Cd$_2$Mg$_6$S$_5$Se$_3$ (P3m1), +3% biaxial strain in (0001), no Poisson relaxation | PBE+D3(BJ) | computed E$_g$: 1.4 eV
Pb2SiC (P-6m2) | LDA | lowest zone-centre optic mode frequency (negative when imaginary): -207.0 cm^-1
YScNb2O8 (P1), -1.5% uniaxial strain along [010] | PBE | strain energy: 1.703 meV/atom | uniaxial stress σ (positive in tension): -2.930 GPa
PtPdNi$_2$ (R3m) | MACE-MPA-0 (machine-learned potential) | lowest zone-centre optic mode frequency (negative when imaginary): 63.51 cm^-1
Sc$_2$AlN$_3$ (P$\bar{3}$m1) | PBE | G$_H$: 143.9 GPa | E$_{VRH}$: 351.9 GPa | elastic constant C$_{11}$: 423.8 GPa | elastic constant C$_{12}$: 120.3 GPa | elastic constant C$_{13}$: 87.45 GPa
Ge5Se2Te3 (R-3m), at 1 GPa | TPSS | average volume per atom: 25 Å^3/atom
Ta$_2$NiS$_5$ (Cmcm), biaxially strained by +1% in the (010) plane | PET-OMAD-S+D3(BJ) (machine-learned potential) | lowest zone-centre optic mode frequency (negative when imaginary): 43.40 cm^-1
TaVMoSi$_6$ (P2), biaxially strained by +2.4% in the (001) plane | PET-OMat-S (machine-learned potential) | average volume per atom: 14 Å^3/atom
HfZrSn2Se8, sheet, -2.4% uniaxial strain in its plane, at right angles to a shortest lattice vector | MACE-MPA-0 (machine-learned potential) | strain energy: 3.814 meV/atom | in-plane uniaxial stress (+ tensile, − compressive): -1.186 N/m
Cd$_5$ZnS$_5$Se (P31m) | PBEsol | harmonic average of the effective mass of holes over crystal directions: 0.317 m_e | G$_H$: 18.85 GPa | E$_{VRH}$: 51.30 GPa | elastic constant C$_{11}$: 87.13 GPa | elastic constant C$_{12}$: 50.95 GPa
Mn$_2$Sb (P4/nmm), +2.25% [001]/[110] shear strain | PBEsol (remark: not the ground state) | magnetic moment per atom: 1.7 Bohr magnetons per atom; vs experimental value: unstrained Mn2Sb (Cu2Sb (C38) type, P4/nmm): saturation moment per atom = 0.624 μB (extrapolated to 0 K, magnetization)
MnCoPt$_6$ (P4mm), uniaxial [100] strain of +1.5% | PBEsol | average DOS within approximately ±0.4 eV of the Fermi level: 1.126 states/eV per atom | largest on-site spin moment: 3.651 μB | strain energy: 2.296 meV/atom | uniaxial stress σ (positive in tension): 3.361 GPa
PbSiCSn (P3m1), at 1 GPa | LDA (remark: doubtful) | average DOS within approximately ±0.2 eV of the Fermi level: 0.313 states/eV per atom
Sc$_2$ZrAs$_2$Se$_2$ (Pmmm), biaxially strained by -1% in the (001) plane | LDA | distance from Sc to its farthest first-shell neighbor: 2.661 Å | perpendicular strain ε$_⊥$ along the (001) normal: 0.265 %
ZrTiNb$_4$Si$_{12}$ (P2) | PBEsol | average volume per atom: 15 Å^3/atom
VSiC$_2$ (P6$_3$mc) | r2SCAN+rVV10 | average DOS within approximately ±0.2 eV of the Fermi level: 0.464 states/eV per atom
MgZnSnSiO$_6$ (R3) | LDA (remark: doubtful: it includes the strain energy of another functional's geometry) | enthalpy of formation: -2.4 eV atom⁻¹
InN (F$\bar{4}$3m) | HSE06 | computed minimum vertical band gap: 0.392 eV; vs experimental value: band gap = 0.61 eV (zincblende, direct)
NaAs (P4/mmm) | PBEsol | ρ: 4.120 g/cm^3 | average nearest-neighbor distance: 2.956 Å | unit-cell parameter a: 2.956 Å | lattice parameter c: 4.517 Å | average distance from the As site to its 12 nearest neighbors: 3.037 Å
chromite (FeCr$_2$O$_4$), biaxially strained by -1% in the (001) plane | r2SCAN+rVV10 (remark: doubtful) | average DOS within approximately ±0.4 eV of the Fermi level: 0.384 states/eV per atom | spin polarisation of the electronic states near the Fermi level: 98.26 %
HfZrTi$_2$Si$_4$ (Pmmm), 3 GPa | LDA | computed E$_g$: 0.0 eV
CoCuAl (Pmmm) | EAM (force field) | average volume per atom: 16 Å^3/atom
Fe$_2$Ni$_2$N (P4/mmm), biaxially strained by -2.4% in the (001) plane | PBEsol | magnetic moment per atom: 1.2 Bohr magnetons per atom
Pb$_6$HgZnTe$_8$ (P2/m) | optB88-vdW | harmonic average of the effective mass of holes over crystal directions: 0.376 m_e